First-principles data

Within PBEsol ΔSCF on HSE06 geometries, a Si atom (bonded to 3 O at 1.60 to 1.65 Å and 1 Si at 2.37 Å; bonded to the added O; 0.6 Å into the Si from the interface) at a regular Si-Si bond with added H and OH (charge 0; 0.6 Å into the Si from the interface) in a stack of (001)Si/SiO₂ structure (model no. 2) (remark: atoms' shifts narrowly missed their lab check; one small model of the interface; the frozen core made Si's shifts 12% too large in test molecules) is found to have a XPS binding-energy shift of Si 2p from the same atom's defect-free value of 0.56 eV, a Si 2p initial-state shift referenced to the same atom without the defect of 0.09 eV and a final-state contribution to the Si 2p core-level shift relative to the same atom without the defect of 0.47 eV.